First-principles data

## Ga2MoO6 [P4_2/mnm, No. 136]
HSE06 + spin-orbit coupling results
intrinsic thermopower at 900 K: -519 uV/K

## KYTe2 [R-3m]
r2SCAN + spin-orbit coupling results
intrinsic thermopower at 600 K: 30 uV/K

## SnSe2 [R-3m]
r2SCAN + spin-orbit coupling results
remark: The undoped crystal's own electrons and holes change the coefficient by 10 μV/K or more up to 10¹⁹ per cm³ at 600 K and up to 10²⁰ at 900 K, and the second set's often at heavier doping and lower temperature too. Those values, of which some even have their sign reversed, hang on the gap, and on giving electrons and holes the same relaxation time. r2SCAN usually makes a gap too narrow. HSE06 gives these bands a gap of 0.95 eV
undoped c-axis Seebeck coefficient at 300 K: 8 uV/K

## MgOs3B4 [Cmcm, No. 63]
HSE06 + spin-orbit coupling results
undoped c-axis Seebeck coefficient at 600 K: -2 uV/K
undoped c-axis Seebeck coefficient at 900 K: -3 uV/K